Crystal; System; Theory; Result
the gas-phase insertion TiF4 + SiCl2 → Ti(SiCl2F)F3; -; ωB97X-D3(BJ); "product Ti-F distance for the bond that was broken 3.49 Å; Mayer bond order between the formerly bonded Ti and F atoms in the product 0.03; newly formed Ti–Si bond distance in the product 2.54 Å; Ti-Si Mayer BO (bond formed, product) 0.93; newly formed Si–F bond distance in the product 1.59 Å; Si-F Mayer BO (bond formed, product) 1.17"
transition structure for formation of TiHF3 and SiF(CH3)3 via gas-phase ligand exchange of TiF4 with SiH(CH3)3; S = 0 pathway; ωB97X-D3(BJ); "breaking titanium–fluorine bond distance 1.96 Å; MBO of the breaking Ti–F bond 0.46; breaking silicon–hydrogen bond distance 1.73 Å; MBO of the breaking Si–H bond 0.38; Ti-H distance (forming bond) 1.76 Å; Ti–H Mayer bond order (forming bond) 0.57"
gaseous TiF4(NHMe2); -; PBE0-D3(BJ); "R(Ti-F), central atom-ligand 1.769 Å; R(Ti-N), central atom-ligand 2.294 Å; IAO charge on the central Ti 1.76 e; q_Bader(Ti), central atom 2.48 e"
gaseous TiF2(OH); name: difluoro(hydroxo)titanium; ωB97X-D3(BJ); "center-to-ligand Ti-F separation 1.789 Å; Ti-O internuclear distance 1.782 Å; θ(F–Ti–F) 120 deg; θ_F-Ti-O 120 deg"
the gas-phase abstraction TiF4 + SiCl3 → TiF3 + SiCl3F; -; ωB97X-D3(BJ); "first reactant's reacting Ti–F bond length 1.74 Å; Mayer bond order of the reacting Ti-F bond in the first reactant 0.98; Hirshfeld atomic charge on titanium in reactant 1 0.84 e"
gas-phase ligand-exchange reaction TiF4 + SiH2Cl2 → TiHF3 + SiHCl2F; -; ωB97X-D3(BJ); "first reactant's reacting Ti–F bond length 1.74 Å; Mayer bond order of the reacting Ti-F bond in the first reactant 0.98; Hirshfeld atomic charge on titanium in reactant 1 0.84 e; second reactant's reacting Si–H bond length 1.47 Å; Mayer bond order of the reacting Si-H bond in the second reactant 0.94; Hirshfeld charge on Si in the second reactant 0.35 e"
gaseous TiF2(OH)⁺; singlet, cation of: difluoro(hydroxo)titanium; ωB97X-D3(BJ); "center-to-ligand Ti-F separation 1.705 Å; Ti-O internuclear distance 1.697 Å; θ(F–Ti–F) 115 deg; θ_F-Ti-O 114 deg"
the transition state of the gas-phase silylation TiF4 + SiHCl3 → Ti(SiCl3)F3 + HF; singlet path; ωB97X-D3(BJ); "breaking titanium–fluorine bond distance 2.03 Å; MBO of the breaking Ti–F bond 0.45; breaking hydrogen–silicon bond distance 1.88 Å; MBO of the breaking H–Si bond 0.25; Ti-Si distance (forming bond) 2.77 Å; Ti–Si Mayer bond order (forming bond) 0.64"
transition structure for formation of TiClF3 and SiCl3F via gas-phase ligand exchange of TiF4 with SiCl4; S = 0 pathway; ωB97X-D3(BJ); "breaking titanium–fluorine bond distance 2.05 Å; MBO of the breaking Ti–F bond 0.33; breaking silicon–chlorine bond distance 2.34 Å; MBO of the breaking Si–Cl bond 0.63; Ti-Cl distance (forming bond) 2.37 Å; Ti–Cl Mayer bond order (forming bond) 0.68"
the transition state of the gas-phase abstraction TiF4 + H → TiF3 + HF; doublet path; ωB97X-D3(BJ); "breaking titanium–fluorine bond distance 1.93 Å; MBO of the breaking Ti–F bond 0.57; H-F distance (forming bond) 1.36 Å; H–F Mayer bond order (forming bond) 0.30"
transition structure for formation of TiF3I and SiH2FI via gas-phase ligand exchange of TiF4 with SiH2I2; S = 0 pathway; ωB97X-D3(BJ); "breaking titanium–fluorine bond distance 2.07 Å; MBO of the breaking Ti–F bond 0.33; breaking silicon–iodine bond distance 2.72 Å; MBO of the breaking Si–I bond 0.60; Ti-I distance (forming bond) 2.67 Å; Ti–I Mayer bond order (forming bond) 0.82"